DFT results

Mg$_{4}$AuBi$_{2}$Sb$_{3}$ [Pm, No. 6]
functional: LDA
remark: doubtful
electronic DOS in a window of about ±0.2 eV centered on the Fermi energy: 0.086 states/eV per atom

Hf$_{4}$Zr$_{3}$Mn [Pmm2, No. 25], under +2.25% shear between [001] and [010]
functional: LDA
electronic DOS in a window of about ±0.2 eV centered on the Fermi energy: 1.068 states/eV per atom
electron spin polarization in an energy window around E$_{F}$: 4.58 %
largest single-site spin moment (m$_{max}$): 3.079 μB

MgCuNCl [I$\bar{4}$m2, No. 119]
functional: PBE
electronic DOS in a window of about ±0.2 eV centered on the Fermi energy: 0.757 states/eV per atom

Si [Pm-3m], +2% biaxial strain in the (111) plane
functional: PBEsol
electronic DOS in a window of about ±0.2 eV centered on the Fermi energy: 0.444 states/eV per atom
avg. Fermi velocity v$_{F}$: 12.65 10⁵ m/s
E$_{strained}$ − E$_{unstrained}$: 4.217 meV atom⁻¹
mean in-plane stress (negative in compression): 1.550 GPa